{"compound": "cubic copper", "space_group": "Fm3̄m", "system": "[010] step on the (100) surface, unreconstructed monolayer-high step modeled by a (501) vicinal slab with 8.9 Å terraces, at the Cu site having 6 neighbors within a radius of 3.03 Å", "method": "PBEsol", "outward displacement from the bulk position normal to the vicinal surface [Å]": -0.13, "mean bond strain with respect to the bulk crystal [%]": -2.7, "centre of the occupied d band (ε_d − E_F) [eV]": -2.30}
{"compound": "hexagonal ruthenium metal", "space_group": "P6₃/mmc", "system": "kink in the densely packed steps, which alternate between type A and type B, on the (0001) facet, unreconstructed kinked (1̄ 3 2̄ 18) surface with 8.4 Å terraces and a kink every 6.7 Å, A/B step average, mean over Ru sites with CN = 8 (r_cut = 3.15 Å)", "method": "PBEsol", "outward displacement from the bulk position normal to the vicinal surface [Å]": -0.11, "mean bond strain with respect to the bulk crystal [%]": -1.6, "centre of the occupied d band (ε_d − E_F) [eV]": -2.65}
{"compound": "cubic ruthenium aluminide", "space_group": "Pm3̄m", "system": "ledge along [010] on the (100) surface terminated by the Al layer, single-height step on vicinal (401) with 11.9 Å wide terraces, no reconstruction, PBEsol lowest-energy edge at midpoint chemical potentials, minimum coordination number 6 at Al, 0.5 extra Al atoms per repeat unit with respect to the bulk and terraces, average for Al sites with coordination number 9 within 3.09 Å", "method": "PBEsol", "outward displacement from the bulk position normal to the vicinal surface [Å]": -0.17, "mean bond strain with respect to the bulk crystal [%]": -2.5}
{"compound": "(111)-oriented tetragonal molybdenum disilicide surface", "space_group": "I4/mmm", "system": "C11b structure, 16.3 Å slab, Si-terminated on both sides, cleaved at the 0.37 Å interlayer spacing, relaxed in a 1×1 cell, Si atom 1.23 Å below the topmost atom", "method": "r2SCAN", "vertical shift from the bulk lattice site (positive towards the vacuum) [Å]": -0.06, "in-plane displacement from the bulk position [Å]": 0.03, "net Bader charge [e]": -0.10, "minimum Si-Si distance [Å]": 2.566}
{"compound": "Mo", "space_group": "Im-3m", "system": "step along [1-11] on the (110) surface, unreconstructed, one layer high, from the vicinal (3 2 -1) surface with terraces 6.4 Å wide, for the Mo atom with 8 neighbours within 3.25 Å", "method": "PBEsol", "outward displacement from the bulk position normal to the vicinal surface [Å]": -0.20, "mean bond strain with respect to the bulk crystal [%]": -2.9, "centre of the occupied d band (ε_d − E_F) [eV]": -2.19}